{"compound": "HfZrSi2Se8", "space_group": "I-4", "method": "DFT-HSE06", "formation energy referenced to the I41/a phases of ZrSiSe4 and HfSiSe4 [meV/atom]": 0.193}